First-principles data

| compound | symmetry | system | functional | remark | result |
|---|---|---|---|---|---|
| AgCu5Sn2 | Pmm2, no. 25 | - | PBEsol | - | DOS within ~0.4 eV of EF 0.257 states/eV per atom |
| HfPdBi | I4mm | neutral Bi-on-Pd antisite, 27-atom cell | PBE | - | DOS within ~0.4 eV of EF 0.585 states/eV per atom |
| W2MoGe2Si4 | Fmm2, no. 42 | vanadium incorporated on the tungsten sublattice (next to 2 Ge and 8 Si), 1/6 substitution | PBEsol | - | DOS within ~0.4 eV of EF 0.229 states/eV per atom |
| InGa2N2Sb | Cm, no. 8 | neutral missing antimony atom, 30 atoms per supercell | r2SCAN | - | DOS within ~0.4 eV of EF 0.113 states/eV per atom |
| TaMo4 | I4/m, no. 87 | hafnium incorporated on the tantalum sublattice, 1/5 substitution | optB88-vdW | - | DOS within ~0.4 eV of EF 0.530 states/eV per atom |
| NbMoS4 | P-6m2, no. 187 | rhenium incorporated on the molybdenum sublattice, +3% biaxial strain in the (0001) plane, 1/4 doping | optB88-vdW | - | DOS within ~0.4 eV of EF 0.463 states/eV per atom |
| FePtAs | P-62m | - | r2SCAN | - | DOS within ~0.4 eV of EF 0.699 states/eV per atom; spin polarisation in the vicinity of the Fermi level -49.61 %; highest spin magnetic moment among all atomic sites 3.038 μ_B |
| TaMoSe4 | P-6m2 | Bi substituting for Se (next to 3 Mo), 1 in 16 | PBE | doubtful | DOS within ~0.4 eV of EF 0.507 states/eV per atom |
| YPtGa3 | I-4m2, no. 119 | neutral missing platinum atom, 25 atoms per supercell | r2SCAN | - | DOS within ~0.4 eV of EF 0.363 states/eV per atom |
| NbPS | Immm | - | PBE | doubtful: the average over energy may be far from the value at the Fermi level itself, and can even change the other way | DOS within ~0.4 eV of EF 0.526 states/eV per atom |
| tetragonal tungsten disilicide | I4/mmm, no. 139 | neutral missing tungsten atom, biaxial ε∥ = -0.5% on (001), 27 atoms/cell | LDA | - | DOS within ~0.4 eV of EF 0.165 states/eV per atom |
| LiCo6P4 | P-6m2, no. 187 | tellurium incorporated on the phosphorus sublattice (9-fold site), x_Te = 25% | r2SCAN | - | DOS within ~0.4 eV of EF 0.616 states/eV per atom |
| HfNb2CN2 | P-3m1 | - | PBE | - | DOS within ~0.4 eV of EF 0.366 states/eV per atom |
| TaW3S4Se4 | P3m1, no. 156 | indium incorporated on the tungsten sublattice (site 3 of 3), 1/9 substitution | PBE+D3(BJ) | - | DOS within ~0.4 eV of EF 0.330 states/eV per atom |
| Mn2FeCo3Ni6 | Pmm2, no. 25 | lithium incorporated on the nickel sublattice (site 5 of 6), x_Li = 16.7% | PBE | - | DOS within ~0.4 eV of EF 1.075 states/eV per atom; spin polarisation in the vicinity of the Fermi level -25.06 %; total spin magnetic moment of the cell 16.35 μ_B; highest spin magnetic moment among all atomic sites 3.110 μ_B |
| ZrNbCN | R3m | - | PBE | - | DOS within ~0.4 eV of EF 0.328 states/eV per atom |